Calculated properties

We ran PBE+D4 on Ga2TeSe (space group R3m, No. 160) and found that its volume is 26.8 Å³/atom.
We ran MACE-MPA-0 (machine-learned potential) on MoSn2 (space group P6222) and found that its volume is 19.6 Å³/atom.
When NaScMn4As4 (space group C2/m, No. 12) (-1% biaxial strain parallel to (010)) is calculated with MACE-MPA-0 (machine-learned potential), the volume is 16.3 Å³/atom.
We ran PET-OMat-S (machine-learned potential) on Hf4CN2 (space group Cmme, No. 67) and found that its volume is 13.6 Å³/atom.